DFT results

PBEsol gives TiCrN₂ (space group P6₃/mmc, hexagonal) (fixed CrMoN₂ cell) a DOS within ~0.2 eV of E_F of 0.766 states/eV per atom, a spin polarisation in the vicinity of the Fermi level of -24.99 % and a highest spin moment of any atom of 0.240 μB.

LDA predicts that MoNbTe4 (space group P-6m2) has a DOS within ~0.2 eV of E_F of 0.580 states/eV per atom.

r²SCAN predicts that AgNi (space group R-3m, rhombohedral) (remark: doubtful) has a DOS within ~0.2 eV of E_F of 0.925 states/eV per atom.

PBE predicts that Ni₆PtFe (space group P4/mmm, tetragonal) (-1.5% strain applied along the [001] axis) has a DOS within ~0.2 eV of E_F of 1.265 states/eV per atom, a spin polarisation in the vicinity of the Fermi level of -65.95 %, a highest spin moment of any atom of 2.863 μB, an elastic strain energy of 1.277 meV/atom and a uniaxial stress (tension positive) of -2.251 GPa.

PBE predicts that GaNa₂ (space group I4/mcm, tetragonal) has a DOS within ~0.2 eV of E_F of 0.409 states/eV per atom.

PBE predicts that Ti₃HfN₄ (space group Pm-3m, cubic) has a DOS within ~0.2 eV of E_F of 0.425 states/eV per atom.

r²SCAN gives KScNb2O6 (space group Amm2) a DOS within ~0.2 eV of E_F of 0.324 states/eV per atom.

PBEsol gives Ni₃Co₃Fe₂ (space group P4mm, tetragonal) (biaxial ε_∥ = +1.5%, (001) plane) a DOS within ~0.2 eV of E_F of 0.785 states/eV per atom, a spin polarisation in the vicinity of the Fermi level of -52.89 %, a highest spin moment of any atom of 2.703 μB, an elastic strain energy of 3.739 meV/atom and an average of the two in-plane principal stresses (tension taken as positive) of 3.847 GPa.

vdW-DF-C09 predicts that NbCoSe₄ (space group P-6m2, hexagonal) has a DOS within ~0.2 eV of E_F of 0.781 states/eV per atom.

r²SCAN gives Ni₂FeMn (space group I-4m2, tetragonal) (biaxial ε_∥ = +2.4%, (001) plane) (remark: not the ground state) a DOS within ~0.2 eV of E_F of 0.406 states/eV per atom, an average electron speed at the Fermi level of 4.781 10⁵ m/s, a spin polarisation in the vicinity of the Fermi level of -30.50 % and a highest spin moment of any atom of 3.548 μB.

r²SCAN predicts that Cd3In (space group Pm-3m) has a DOS within ~0.2 eV of E_F of 0.315 states/eV per atom, an average electron speed at the Fermi level of 14.24 10⁵ m/s, an elastic stiffness constant C11 of 80.54 GPa, an elastic stiffness constant C12 of 35.09 GPa and an elastic stiffness constant C44 of -1.46 GPa.

PBEsol predicts that Al₃CuNiRu₃ (space group Amm2, orthorhombic) has a DOS within ~0.2 eV of E_F of 0.942 states/eV per atom.

LAK predicts that TiCr₂Ta₂C₅ (space group I4/mmm, tetragonal) (fixed Ta₂W₂TiC₅ cell) has a DOS within ~0.2 eV of E_F of 0.339 states/eV per atom, a spin polarisation in the vicinity of the Fermi level of 57.27 % and a highest spin moment of any atom of 2.572 μB.

PBE predicts that Ag₇Li (space group Fm-3m, cubic) (remark: doubtful: the k-mesh, or the interpolation on it, may be too coarse) has a DOS within ~0.2 eV of E_F of 0.289 states/eV per atom.

AM05 gives Ru₂TaTi (space group P4/mmm, tetragonal) a DOS within ~0.2 eV of E_F of 0.771 states/eV per atom and an average electron speed at the Fermi level of 3.450 10⁵ m/s.

rSCAN gives CoRh (space group P-6m2, hexagonal) (biaxial ε_∥ = -2.4%, (10-10) plane) a DOS within ~0.2 eV of E_F of 0.762 states/eV per atom, an average electron speed at the Fermi level of 4.620 10⁵ m/s, a spin polarisation in the vicinity of the Fermi level of -43.73 % and a highest spin moment of any atom of 2.060 μB.

r²SCAN gives Ti2RuCu (space group P4/mmm) a DOS within ~0.2 eV of E_F of 0.906 states/eV per atom and an average electron speed at the Fermi level of 2.751 10⁵ m/s.

TPSS predicts that Au3Ag2In2Sn2 (space group Imm2) (-2.25% biaxial strain in the (100) plane, other dimensions held) has a DOS within ~0.2 eV of E_F of 0.337 states/eV per atom.

PBE gives WNbMoTaN₄ (space group Pmm2, orthorhombic) a DOS within ~0.2 eV of E_F of 0.404 states/eV per atom.

PBEsol gives NbCrSi (space group P-62m) a DOS within ~0.2 eV of E_F of 0.531 states/eV per atom.

SCAN gives Bi₂In₃Ag₃ (space group Pm, monoclinic) (under 6 GPa) a DOS within ~0.2 eV of E_F of 0.342 states/eV per atom.

PBE predicts that Pb₂Si₃C₃Sn₂ (space group R3m, rhombohedral) (fixed Ge₂Si₃C₃Sn₂ cell) has a DOS within ~0.2 eV of E_F of 0.225 states/eV per atom.

PBE gives Nb₂W (space group Fmmm, orthorhombic) a DOS within ~0.2 eV of E_F of 0.843 states/eV per atom and an average electron speed at the Fermi level of 6.003 10⁵ m/s.

optB88-vdW predicts that Nb₃Ta₂N₅ (space group R-3m, rhombohedral) (under 5 GPa) has a DOS within ~0.2 eV of E_F of 0.456 states/eV per atom.

r2SCAN+D3(BJ) predicts that In₃NPAs (space group P3m1, trigonal) (biaxial ε_∥ = +1.5%, (0001) plane) has a DOS within ~0.2 eV of E_F of 0.093 states/eV per atom.

LDA gives NiCo₄Ge (space group P-6m2, hexagonal) (under 7.5 GPa) a DOS within ~0.2 eV of E_F of 1.389 states/eV per atom, a spin polarisation in the vicinity of the Fermi level of -67.17 % and a highest spin moment of any atom of 1.335 μB.

SCAN predicts that Ru₃Hf (space group Pm-3m, cubic) has a DOS within ~0.2 eV of E_F of 1.062 states/eV per atom, an average electron speed at the Fermi level of 4.862 10⁵ m/s and a highest spin moment of any atom of 0.001 μB.

PBE predicts that In₂BSb₃ (space group Imm2, orthorhombic) (+2.4% strain along the [001] axis, no transverse cell relaxation) has a DOS within ~0.2 eV of E_F of 0.072 states/eV per atom.

PBEsol gives Al₃Ag (space group Cmmm, orthorhombic) (-0.8% strain applied along the [010] axis) a DOS within ~0.2 eV of E_F of 0.351 states/eV per atom.

PBEsol predicts that PdRuGe₂ (space group P2₁, monoclinic) (remark: doubtful) has a DOS within ~0.2 eV of E_F of 0.173 states/eV per atom.

vdW-DF-cx gives CdCsSb (space group P4/nmm, tetragonal) a DOS within ~0.2 eV of E_F of 0.093 states/eV per atom, a VRH shear modulus G of 11.19 GPa, an isotropic Young's modulus in the Voigt–Reuss–Hill (VRH) scheme of 28.60 GPa, an elastic stiffness constant C11 of 42.58 GPa, an elastic stiffness constant C12 of 9.60 GPa and an elastic stiffness constant C13 of 14.06 GPa.

PBE+D3(BJ) predicts that orthorhombic CuSrO₂ (biaxial ε_∥ = -1.5%, (001) plane) has a DOS within ~0.2 eV of E_F of 0.176 states/eV per atom.